trigonal C1 Hf4 N3 [P-3m1], on the lattice of Nb4CN3 / r2SCAN-L / computed band gap Eg: 0.00 eV
SrIn2S2Se2 [Cccm] / rev-vdW-DF2 / computed band gap Eg: 1.84 eV
rhombohedral F3 Mo1 Na3 O3 [R3], -4.5% biaxial strain in the (0001) plane / LDA+U / computed band gap Eg: 4.16 eV
HfTaWMo [Pm] / HSE12s / computed band gap Eg: 0.00 eV
monoclinic K2 Li2 Mg1 Te4 Zn1 [Cm] / DD-r2SCANH / computed band gap Eg: 2.71 eV
Y3As2Bi [P-3m1], +0.8% biaxial strain in the (0001) plane / OFR2 / computed band gap Eg: 0.00 eV
hexagonal O1 Se5 Ti6 [P-62m] / DFT-HSE06 / computed band gap Eg: 0.00 eV
LuSF [P4/nmm] / DFT-HSE06 / computed band gap Eg: 2.34 eV
sinoite (Si2N2O), +2.25% shear strain between [001] and [100] / r2SCAN0 / computed band gap Eg: 7.64 eV
tetragonal strontium copper oxide SrCu2O2 [I41/amd], +2% uniaxial strain along [001], other dimensions held / mBEEF / computed band gap Eg: 2.16 eV [experiment: unstrained SrCu2O2 (tetragonal, I41/amd): band gap = 3.3 eV (direct)]
altaite (PbTe), +1.5% uniaxial strain along [110] / DFT-r2SCAN / computed band gap Eg: 0.98 eV [experiment: unstrained PbTe (cubic, Fm-3m): band gap = 0.29 eV (300 K)]
monoclinic Ag2 Ba1 S1 Se1 Si1 Te2 [Cm] / DFT-r2SCAN / computed band gap Eg: 1.03 eV
rhombohedral strontium titanium oxide SrTiO3 [R-3c] / DD-RSH-CAM / computed band gap Eg: 4.44 eV [experiment: SrTiO3 (perovskite): band gap = 3.2 eV (indirect, approximate)]
orthorhombic Ru-Pt-Al compound Ru2PtAl3 [Cmmm], at 4.5 GPa / DFT-HSE06 / computed band gap Eg: 0.00 eV
orthorhombic rubidium lithium bromide RbLiBr2 [Immm], at 1.5 GPa / DFT-HSE06 / computed band gap Eg: 5.51 eV
Mg2GeSe4 [Fd-3m], at 3 GPa / DFT-r2SCAN / computed band gap Eg: 0.00 eV [experiment: Mg2GeSe4 (orthorhombic, Pnma) at ambient pressure: band gap = 2.02 eV (single crystal)]
monoclinic Rh-Al compound RhAl3 [C2/c] / DFT-PBEsol / computed band gap Eg: 0.00 eV
V2MoPd [P4/nmm], on the lattice of V2MoAu / DFT (LDA) / computed band gap Eg: 0.00 eV
PbBi2TiO6 [R3] / DFT-HSE06 / computed band gap Eg: 3.24 eV
orthorhombic Cu-Al compound CuAl7 [Cmmm] / SG4 / computed band gap Eg: 0.00 eV
rhombohedral magnesium zinc oxide MgZnO2 [R-3m] / RS-DDH / computed band gap Eg: 5.15 eV [experiment: Mg0.5Zn0.5O (alloy): band gap = 4.5 eV (film)]
rhombohedral Al2 As4 In3 P1 [R3m] / DFT-PBEsol / computed band gap Eg: 0.43 eV
Hf3NbN4 [Pmmm] / r2SCAN+rVV10 / computed band gap Eg: 0.00 eV
hexagonal Br1 Cs1 F2 [P63/mmc] / DFT-PBEsol / computed band gap Eg: 3.12 eV